{"formula": "Cu (111), bare", "case": "reaction Ir(MeCp)(chd) → Ir(chd)* + MeCp* (Ir(MeCp)(chd) = (1,3-cyclohexadiene)(methylcyclopentadienyl)iridium) at a full inhibitor layer of aniline (bound by aniline → C6H6N* + ½ H2; 5.4 per nm²), less one molecule per cell,, 10 Pa gas pressure, 1.48 nm² cell", "xc": "transition-state theory on r²SCAN+rVV10", "remark": "not checked against measurements; a surface atom is drawn up, over an unknown barrier; from a constrained structure, not a true saddle; the inhibitors move aside, over an unknown barrier; with estimated vibrations", "base-10 logarithm of the Arrhenius A factor for reaction from the adsorbed precursor state in s⁻¹ at 250 °C": 13.8, "lg(k/s⁻¹) for the reaction starting from the adsorbed state, 250 °C": -17.0}
{"formula": "amorphous HfO₂ with 6.7 OH per 100 Å² of surface", "case": "reaction O-H* + HfCp(OMe)3 → O-Hf(C5H5)(OMe)2* + MeOH (HfCp(OMe)3 = (cyclopentadienyl)trimethoxohafnium) at a full inhibitor layer of (dimethylamino)trimethylsilane (bound by SiMe3(NMe2) + H* → SiC3H9* + C2H7N; 2.5 per nm²), slab cell with a surface area of 1.19 nm²", "xc": "optB88-vdW//r²SCAN+rVV10", "remark": "not checked against measurements; one patch of a glass that a learned potential made", "transition-state energy referenced to the reactants at infinite separation [eV]": 0.01, "activation energy from the adsorbed state [eV]": 1.16, "increase in TS energy caused by the inhibitor, relative to the uninhibited surface, each at its best site [eV]": 1.87, "final-state energy with products adsorbed, relative to reactants at infinite separation [eV]": -0.15, "ΔE_rxn (separated reactants → separated products) [eV]": -0.06}